Simulation summary

At the PBEsol level, Ba2TiPbO6 in Amm2 (-1.5% uniaxial strain along [100]) shows a d<sub>max</sub> from Ti to its first coordination shell of 1.899 angstrom and a mean transverse strain ε<sub>trans</sub> of 0.597 %.

According to PBEsol, TiGe<sub>2</sub>O<sub>6</sub> in No. 21 has a d<sub>max</sub> from Ti to its first coordination shell of 1.798 angstrom.

At the PBEsol level, TiNbGe<sub>2</sub> in No. 38 ((100)-plane biaxial strain: +1.5%) shows a d<sub>max</sub> from Ti to its first coordination shell of 3.106 angstrom and an out-of-plane strain normal to (100) of -1.262 %.

According to PBEsol, Ti<sub>3</sub>PtSi<sub>4</sub> in No. 6 (+1% strain applied along the [001] axis) has a d<sub>max</sub> from Ti to its first coordination shell of 2.757 angstrom.

At the PBE level, Ti3SiO8 in C2/m (+1.6% biaxial strain in the (001) plane) shows a d<sub>max</sub> from Ti to its first coordination shell of 2.009 angstrom and an out-of-plane strain normal to (001) of -1.758 %.

According to PBEsol, TiPdGe<sub>2</sub> in No. 31 has a d<sub>max</sub> from Ti to its first coordination shell of 2.672 angstrom.

According to PBEsol, ordered Zr<sub>0.2</sub>Ti<sub>0.8</sub>N in No. 12 (-2% strain applied along the [010] axis) has a d<sub>max</sub> from Ti to its first coordination shell of 2.211 angstrom and a mean transverse strain ε<sub>trans</sub> of 0.501 %.

At the PBE level, C54 titanium disilicide ((001)-plane biaxial strain: +2.4%) shows a d<sub>max</sub> from Ti to its first coordination shell of 2.843 angstrom and an out-of-plane strain normal to (001) of -0.748 %.

According to r2SCAN, ordered TiGe<sub>0.5</sub>Si<sub>1.5</sub> in No. 13 ((001)-plane biaxial strain: +1%) has a d<sub>max</sub> from Ti to its first coordination shell of 3.254 angstrom and an out-of-plane strain normal to (001) of -0.335 %.

At the PBEsol level, BaSrTi2O6 in Cm (-1% uniaxial strain along [010]) shows a d<sub>max</sub> from Ti to its first coordination shell of 2.135 angstrom and a mean transverse strain ε<sub>trans</sub> of 0.389 %.

At the PBEsol level, Pb2TiSnO6 in Pmm2 shows a d<sub>max</sub> from Ti to its first coordination shell of 2.025 angstrom.

According to PBEsol, SnTi2O6 in C2 (+1.5% biaxial strain in the (001) plane) has a d<sub>max</sub> from Ti to its first coordination shell of 1.815 angstrom and an out-of-plane strain normal to (001) of 0.267 %.

According to PBEsol, HfWTi<sub>2</sub>O<sub>8</sub> in No. 6 ((001)-plane biaxial strain: +1%) has a d<sub>max</sub> from Ti to its first coordination shell of 2.061 angstrom and an out-of-plane strain normal to (001) of -1.292 %.

At the PBE+D3(BJ) level, TiSiS<sub>2</sub> in No. 25 (+1% strain applied along the [100] axis) shows a d<sub>max</sub> from Ti to its first coordination shell of 2.522 angstrom and a mean transverse strain ε<sub>trans</sub> of -0.305 %.

According to PBEsol, ordered Zr<sub>0.5</sub>Ti<sub>0.5</sub>O<sub>2</sub> in No. 7 (+1.5% strain applied along the [100] axis) has a d<sub>max</sub> from Ti to its first coordination shell of 2.063 angstrom and a mean transverse strain ε<sub>trans</sub> of -0.465 %.

At the PBEsol level, TiTaRe<sub>2</sub> in No. 47 shows a d<sub>max</sub> from Ti to its first coordination shell of 2.740 angstrom.

At the PBE level, Ti<sub>3</sub>NiSi<sub>4</sub> in No. 6 (-0.75% strain applied along the [001] axis) shows a d<sub>max</sub> from Ti to its first coordination shell of 3.338 angstrom and a mean transverse strain ε<sub>trans</sub> of 0.272 %.

At the PBE level, Hf2ZrTiO8 in Pmm2 (at 5 GPa) shows a d<sub>max</sub> from Ti to its first coordination shell of 1.987 angstrom and a volumetric change of -2.820 %.

According to r2SCAN, Nb2WTiO8 in Pm (+0.8% biaxial strain in the (001) plane) has a d<sub>max</sub> from Ti to its first coordination shell of 2.015 angstrom and an out-of-plane strain normal to (001) of -1.030 %.

According to r2SCAN, Ti<sub>4</sub>FeS<sub>8</sub> in No. 12 (at a pressure of 5 GPa) has a d<sub>max</sub> from Ti to its first coordination shell of 2.431 angstrom and a volumetric change of -5.320 %.

According to r2SCAN, TiV<sub>2</sub>NbO<sub>8</sub> in No. 65 has a d<sub>max</sub> from Ti to its first coordination shell of 1.954 angstrom.

At the PBEsol level, ordered Zr<sub>0.5</sub>Ti<sub>0.5</sub>Ge in No. 51 ((001)-plane biaxial strain: +2%) shows a d<sub>max</sub> from Ti to its first coordination shell of 3.006 angstrom and an out-of-plane strain normal to (001) of -3.296 %.

At the PBE level, NbTiSiGe in Pmmm (at 10 GPa) shows a d<sub>max</sub> from Ti to its first coordination shell of 2.917 angstrom and a volumetric change of -6.317 %.

At the PBEsol level, TaTi<sub>3</sub>Si<sub>4</sub> in No. 47 (-0.8% strain applied along the [100] axis) shows a d<sub>max</sub> from Ti to its first coordination shell of 2.899 angstrom and a mean transverse strain ε<sub>trans</sub> of 0.266 %.